Calculations on a substitutional gold impurity at the niobium site in NbB2 (P6/mmm) with RPBE on r2SCAN geometries (remark: not checked against measurements) yield an Au impurity formation energy, referenced to bulk Au and bulk Nb of 5.28 eV.
With transition-state theory on ωB97M-V//r2SCAN+rVV10, we obtain for the reaction (O)2Al(OiPr)* + H2O → (O)2Al(OH)* + iPrOH (co-reactant's ligand exchange; following O-H* + AlMe2(OiPr) → O-AlMe(OiPr)* + CH4 and then O-H* + O-AlMe(OiPr)* → (O)2Al(OiPr)* + CH4; the grafted Al is bonded to two O and one OH of the surface) on (0001)-oriented α-Al2O3 with a hydroxylated surface, 15.3 bridge-bonded OH per nm² (1.37 nm² cell) (remark: r2SCAN+rVV10 missed its lab check on barriers; the products lie above the transition state) a log10(rate/s⁻¹) per free site from the gas at 1 Torr, 100 °C of -0.1, a log10(rate/s⁻¹) per free site from the gas at 1 Torr, 200 °C of 0.3, a log10(rate/s⁻¹) per free site from the gas at 1 Torr, 300 °C of 0.5, a log10(rate/s⁻¹) per free site from the gas at 1 Torr, 400 °C of 0.8, a base-10 logarithm of the rate constant (s⁻¹) at 100 °C, with the adsorbed state as the initial state of 1.8 and a base-10 logarithm of the rate constant (s⁻¹) at 200 °C, with the adsorbed state as the initial state of 4.1.
Calculations on an O atom (in C6O5W; bonded to C; O-C 1.14 Å) of reacted W(CO)6 (split into C6O5W (on Si and Ti) and O (on Si and Ti)) on pristine (001) facet of C54-type TiSi2 (coverage 0.64 per nm²) with r2SCAN ΔSCF on r2SCAN+rVV10 geometries (remark: its lab check passed, but had no case like this; the thin slab distorts; the surface is metastable, as it has a lower form; other products may be lower) yield an O 1s BE (vs. E_F, one-point calibration to experiment) of 533.33 eV.
With r2SCAN+rVV10, we obtain for an I atom (in H2ISi; bonded to Si, and to La of the surface) of reacted SiH2I2 (split into H2ISi (on La and O) and I (on La)) on bare (0001)-oriented slab of hexagonal La2O3 (coverage 0.83 per nm²) (remark: other products may be lower) an I–Si bond length of 2.47 Å, an I(adsorbate)-La(surface) bond distance of 3.66 Å and a height above the topmost non-hydrogen atom of the adsorbate-free surface of 3.1 Å.
Calculations on the etch step *Al + *NH2 + HCl(g) → *Al-Cl + NH3(g) (HCl turning NH2 into NH3; once the site has reacted with 1 HCl) on AlN(10-10) surface with one OH on every surface Al atom and one H on every surface N atom (0.93 nm² cell) with RPBE//r2SCAN+rVV10 (remark: not checked against measurements; a barrierless path may exist; includes the relief of any strain from the step before; the path doesn't form the gaseous product; the surface is metastable, as it has a lower form) yield an activation energy E_a with respect to the adsorbed reactant state of 3.30 eV and a TS energy relative to isolated reactants of 3.29 eV.
Calculations on Ti on Si's site with added H near the interface of nitrided SiO2 on the polar faces of 4H-SiC (3.1 Å into the 4H-SiC from interface 1, the Si face, (0001), of 4H-SiC against nitrided SiO2) with HSE06 hybrid DFT (remark: one site in one model; its depth differs with its charge; not checked against measurements) yield an ε(+1/-1) − E_VBM, 4H-SiC of 1.46 eV and an ε(-1/-2) − E_VBM, 4H-SiC of 3.03 eV.
Calculations on the band of the antisymmetric N-C stretch of CH3 bonded to N (mixed with the rock of CH3 bonded to N; one mode per cell) at the reacting site after the step SiMe3(NMe2) → SiMe3* + NMe2* on bare Mo(110) (1.1 nm² cell) with r2SCAN+rVV10 (remark: the product may have lower forms) yield an average length of the bonds undergoing the stretching vibration of 1.468 Å, a Cartesian force constant of the bonded pair projected onto the bond axis of 17.7 eV/Å² and a contribution of the assigned motion to the band of 62 %.
With r2SCAN on r2SCAN+rVV10 geometries, we obtain for intact adsorbed RuO4 on clean (110) surface of In0.5Ga0.5As (coverage 0.69 per nm²) (remark: the alloy is an ordered stand-in; a bond of the surface opens) an adsorption-induced vacuum level shift ΔE_vac (relative to the surface without adsorbate) of 0.03 eV.
Calculations on the non-polar Pbcn phase of HfO2 with 12.5% of the cations replaced by Ce (clamped to the polar phase's (111) plane at +2% biaxial strain, in its own lowest orientation, one quasi-random Hf28Ce4O64 cell) with r2SCAN+rVV10 yield an effective number of nearest neighbors of Ce of 6.3, a mean bond length around Ce of 2.277 Å, an effective number of nearest neighbors of Hf of 5.9, a mean bond length around Hf of 2.098 Å, an effective number of nearest neighbors of O of 2.9 and a mean bond length around O of 2.113 Å.
With B2GP-PLYP-D3(BJ)//ωB97X-D3(BJ), we obtain for the gas-phase dissociative electron attachment e⁻ + Y(OH)(OiPr)2 → Y(OH)(OiPr)⁻ + OiPr (remark: not checked against measurements) a reaction threshold energy from thermochemistry at 0 K of 4.10 eV.
With r2SCAN+rVV10, we obtain for the etch reaction MgO(s) + 2 HCl(g) + en(g) → MgCl2(en)(g) + H2O(g) (en = ethylenediamine) of MgO(s) (Fm-3m) an overall energy of reaction per atom etched of -0.81 eV.
With PBEsol ΔSCF on HSE06+D3(BJ) geometries, we obtain for an S atom (bonded to 3 Mo at 2.38 to 2.40 Å; 2.2 Å from the defect's centre; 1.6 Å into the monolayer MoS2 from the interface) at an S vacancy with added 2 F (charge 0; 0.8 Å into the monolayer MoS2 from the interface) in a stack of a-SiO2/ML-MoS2 (remark: atoms' shifts narrowly missed their lab check; one small model of the interface) a S 2p BE shift vs. the same atom without the defect of 0.07 eV, an initial-state part of the defect-induced S 2p BE shift (same atom, with vs. without the defect) of 0.13 eV and a final-state term of ΔE_B(S 2p) relative to the same atom in the defect-free model of -0.06 eV.